Simulation summary

α-cristobalite SiO2(101) with 4.9 Q³ silanols/nm², Zr atom (in C6H18N3O3Zr; bonded to 3 N, and to 2 O of the surface) of the adsorbed product of the step O-Zr(NMe2)3* + O3 → O-Zr(NMe2)2(NMeCH2-OOOH)* (earlier: Zr(NMe2)4 binds at O-H and loses NMe2 as HNMe2), adsorbed at a surface density of 0.61 × 10¹⁴ per cm²; PBEsol ΔSCF on r²SCAN+rVV10 geometries (remark: its lab check passed, but had no case like this; its calibration, in a metal, may not carry over; the product may have lower forms; less sure for a transition metal in a compound); core-level Zr 3d5/2 binding energy (from the vacuum level of the adsorbate-free surface, calibrated to one measured line) 186.12 eV
near-interface oxygen interstitial in a-HfO2/ML-MoS2, 0.0 Å into the monolayer MoS2 from interface 2, bonded to 1 Hf + 1 S at charge 0, bonded to 1 Hf + 1 S at charge -2; TASK (remark: one site in one model; one charge is only metastable; includes a wider rearrangement of the stack; not converged with the cell's size; the same calculation in HSE06 missed its lab check); transition level above valence band of monolayer MoS2 (0/-1) 1.97 eV; transition level above valence band of monolayer MoS2 (0/-2) 2.03 eV; transition level above valence band of monolayer MoS2 (-1/-2) 2.10 eV
Si2N2O (amorphous, surface groups per nm²: 1.7 NH2, 3.4 OH, 3.4 NH), etch step (*NH)2(*O)SiF + HCl(g) → (*NH)(*O)SiClF + *NH2 (HCl breaking the Si-N back bond), Si site with initial bond lengths Si–F 1.59 Å, Si–O 1.64 Å, Si–N 1.69 and 1.71 Å, 1.71 Å bond cleaved, 1.18 nm² cell; RPBE//r²SCAN+rVV10 (remark: r2SCAN+rVV10 missed its lab check on barriers; a higher saddle may lie on the way; a proton is already shared or passed in the adsorbed state; its edge-sharing tetrahedra may be unusually reactive; one patch of a glass that a learned potential made; one site of one small amorphous model; the saddle covers only a later part of the step; the surface is metastable, as it has a lower form); activation barrier (from the adsorbed state) 1.03 eV
intermediate in the gas-phase formation of TaH2I3 and BH2I from TaHI4 and BH3 via ligand exchange, total spin 0, having both the existing and the new bonds; ωB97X-D3(BJ); B-I distance (bond that the reaction forms) 2.24 Å; B-I Mayer bond order (bond that the reaction forms) 0.87
a-InGaO (In:Ga = 1:5), O atom (bonded to 1 In and 2 Ga; 3.56 Å from the defect) (the lower in coupling of 2 such) at an O vacancy holding one H (charge +1; as H on metal; the missing O was bonded to 3 Ga; nearest metals Ga at 1.8 Å, Ga at 1.9 Å, Ga at 2.2 Å, Ga at 3.6 Å and Ga at 3.8 Å); r2SCAN (remark: such values missed their lab check; a learned potential made the glass); quadrupole coupling C_Q of ¹⁷O 5.37 MHz; field-gradient asymmetry η 0.09
a-InGaO (In:Ga = 1:2), O atom (neighbours Ga at 1.82 Å (which has 4 O), In at 2.12 Å (6 O), In at 2.15 Å (6 O)), sample 6, generated by quenching, no defect introduced, smeared by 1 eV, energy axis anchored to the peak position measured for ZnO; r²SCAN with half a core hole (remark: not checked against measurements; a learned potential made the glass); peak cross-section of the O K-edge absorption (1st of 5 peaks) 1.04 Mb; peak cross-section of the O K-edge absorption (2nd of 5 peaks) 1.01 Mb; peak cross-section of the O K-edge absorption (3rd of 5 peaks) 0.83 Mb; peak cross-section of the O K-edge absorption (4th of 5 peaks) 0.57 Mb; peak cross-section of the O K-edge absorption (5th of 5 peaks) 0.49 Mb
glassy In2O3, In atom (bonded to 6 O at 2.12 to 2.31 Å) (the lower in coupling of 2 such), pristine, quenched model 6; r²SCAN with semicore states (remark: such values missed their lab check, which had only other elements; a learned potential made the glass); quadrupole coupling C_Q of ¹¹⁵In -180 MHz
AlH(CH3)2 on Al-terminated Ni2Al3(10-11); rev-vdW-DF2; shortest bond from adsorbate Al to surface Al 2.65 Å; shortest bond from adsorbate H to surface Al 1.69 Å; Al-C bond length within the adsorbate 1.98 Å; Al-H bond length within the adsorbate 1.82 Å
reaction Rh(EtCp)(cod)* → Rh(cyclo[CH2CH2CHCHCH2CHCHCH])(EtCp)* + H* on Rh(211) precovered with 7.9 O per nm², 1.78 nm² cell, cod: 1,5-cyclooctadiene; rev-vdW-DF2 (remark: this method missed its lab check on clean surfaces' barriers; the layer rearranges into a higher form than its reference, and a lower one may exist; it binds differently on the clean surface); energy of the transition state less that on the clean surface, both relative to the gas 2.37 eV
fluorinated anatase TiO2(101) surface holding 5.2 bridging and 5.2 terminal F per nm², C atom (bonded to H and 2 C) of intact adsorbed acetylacetone (enol), adsorbed at a surface density of 0.86 × 10¹⁴ per cm²; HSE06 ΔSCF on r²SCAN+rVV10 geometries (remark: its lab check passed, but had no case like this; a bond of the surface opens); core-level C 1s binding energy (from the vacuum level of the adsorbate-free surface, calibrated to one measured line) 291.47 eV
In-Ga-Zn oxide (amorphous, 5:1:6 metal atomic ratio), In atom (with a share of the trapped electrons; neighbours O at 2.10, 2.15, 2.18 and 2.58 Å; nearest metal Zn at 2.65 Å; 4.13 Å from the defect) at interstitial H (charge -1; as a hydroxyl; nearest metals Zn at 2.5 Å, Zn at 2.6 Å, Ga at 2.6 Å, Zn at 2.7 Å and Zn at 3.0 Å); LAK ΔSCF on r²SCAN geometries (remark: not checked against measurements; a learned potential made the glass; it may ionize in a larger cell; metals trap two of the electrons, and in HSE06 such forms are almost never as stable as charge +1; includes a lasting rearrangement of the glass; without the cell's charged background, about 0.2 eV higher per unit of positive charge); core-level In 3d binding-energy shift (relative to its element's mean in the defect-free film) -0.24 eV
N vacancy with added F near the interface of Si3N4 on the polar faces of GaN, in the GaN, 1.4 Å away from interface 1 with Si3N4, gallium face (0001); HSE06 (remark: one site in one model; not checked against measurements); binding energy (positive if bound) relative to interstitial F 4.9 Å into the GaN (Fermi level at the VBM of GaN) 4.77 eV; binding energy (positive if bound) relative to interstitial F 4.9 Å into the GaN (Fermi level at mid-gap of GaN) 4.67 eV
Al7N8Sc (Cm, #8), Ar in an interstitial position, ordered alloy; r2SCAN; distance from the Ar atom to its nearest neighbour, N (charge +1) 2.10 Å; distance from the Ar atom to its nearest neighbour, Al (charge 0) 2.16 Å
one niobium atom on an unsupported 1T-SnS2 monolayer with two sulfur vacancies, one on each side, at the closest possible distance; rev-vdW-DF2 on r²SCAN+rVV10 geometries (remark: the same calculation in r2SCAN+rVV10 missed its lab check); energy relative to the free atom (at the transition state for passing through) -5.93 eV; energy relative to an adatom on the pristine sheet (at the transition state for passing through) 0.20 eV
*CH3CH(CH3)OH → *CH3C(CH3)OH + *H on PF3*-precovered Ru(0001), 2.9 PF3* nm⁻², simulation cell of 1.02 nm² in the surface plane; optB88-vdW//rev-vdW-DF2 (remark: the same calculation in rev-vdW-DF2 missed its lab check on clean surfaces' barriers); activation barrier from the adsorbed reactant 0.93 eV; energy of the transition state less that on the clean surface, both relative to the gas -0.25 eV
Si2Zr (Cmcm, #63), S in an interstitial position, ground-state configuration, S substitutes on the Si sublattice and kicks the Si atom out, 3 Si + 4 Zr nearest neighbours, Si atoms displaced from ideal positions; r2SCAN; Bader charge of S -1.20 e; Bader volume of S 18.9 Å³
antipolar orthorhombic Pbca HfO2 with a titanium cation fraction of 6.25%, Hf30Ti2O64 SQS supercell, one configuration, matched to the polar phase's (001) plane at +2% biaxial strain, own lowest-energy orientation; r2SCAN (remark: not checked against measurements); shortest edge of the pseudocubic cell 4.911 Å; middle edge of the pseudocubic cell 5.111 Å; longest edge of the pseudocubic cell 5.347 Å
amorphous HfO2 bearing 6.7 OH groups per square nanometer, surface Hf atom (bonded to 6 O, and to Cl of the adsorbate; 1.4 Å below the adsorbate-free surface's top heavy atom) beside intact adsorbed SiMeCl3, adsorbed at a surface density of 0.84 × 10¹⁴ per cm²; r²SCAN+rVV10 (remark: one small patch, and a learned potential made the glass; at best metastable, as a reacted form is lower; a bond of the surface opens); shortest bond length Hf-O 2.01 Å; longest bond length Hf-O 2.23 Å; bond length Hf-Cl (to the adsorbate) 2.76 Å
In-Ga-Zn oxide (amorphous, 1:3:6 metal atomic ratio), Zn atom (with a share of the trapped electrons; neighbours O at 1.98, 2.04 and 2.18 Å; nearest metal Ga at 2.61 Å; 1.67 Å from the defect) at an O vacancy (charge 0; the missing O was bonded to 1 Ga and 3 Zn; nearest metals Ga at 1.6 Å, Zn at 1.7 Å, Zn at 1.8 Å, Zn at 2.7 Å and Zn at 3.0 Å); HSE06 ΔSCF on r²SCAN geometries (remark: not checked against measurements; a learned potential made the glass); core-level Zn 2p binding-energy shift (relative to its element's mean in the defect-free film) 0.26 eV
C (Fd-3m), N on C's site next to S on C's site, charge 0, spin 1/2, about Cs symmetry, nucleus: C with 3 C at 1.49 to 1.53 Å and 1 S at 1.77 Å, 1.77 Å from the atom with the most spin; r²SCAN on HSE06 geometries (remark: this charge is never the stable one; in a test radical the isotropic part was over 25% off the all-electron value); isotropic ¹³C hyperfine coupling a 166 MHz; axial ¹³C hyperfine coupling b (A∥ = a + 2b) 11.0 MHz
bare Cu(100), ordered monolayer of the phosphonic acid C11H23O3P (R-PO(OH)2 → RPO3H* + ½ H2, R = undec-10-enyl), 3.94 molecules per nm², 1 per cell; BEEF-vdW on rev-vdW-DF2 geometries (remark: not checked against measurements); reaction energy per molecule (from the uncoated surface and the gas, negative if favourable) -1.90 eV; work function of the uncoated surface 4.73 eV
interstitial O near the orthorhombic Hf0.5Zr0.5O2(100)/amorphous Al2O3 interface, host a-Al2O3, depth from interface 1: 4.4 Å, bonded neighbors: 3 Al at q = 0, 3 Al at q = -2; HSE06 (remark: one site in one model; the defect moves or rebonds away from this site; not converged with the cell's size; its depth differs with its charge; this method missed its lab check; includes rebonding); mass-weighted displacement ΔQ between the charge states (0/-2) 21.3 amu^½ Å
gaseous Sb(SiMe3)2, name: bis(trimethylsilyl)antimony; binary-encounter-Bethe (BEB) theory on Hartree-Fock orbitals with an ωB97M-V threshold (remark: not checked against measurements); total electron-impact ionization cross section at 8 eV 0.136 Å²; total electron-impact ionization cross section at 10 eV 1.26 Å²; total electron-impact ionization cross section at 12 eV 2.73 Å²
the second transition state in the aqueous oxidation of the Si-Si bond of SiF-Si across the dimer of a nine-atom cage cut from Si(100) and capped with H (a cluster model of silicon) by HO2⁻, 3 further explicit waters, etchant at 1 mol/L, multistep oxidation; at this point: Si-O forms, Si-Si breaks, O-O breaks and H transfer; B3LYP-D4/C-PCM; Si-Si distance (bond to the leaving group) 2.594 Å; magnitude of the imaginary frequency 355 cm-1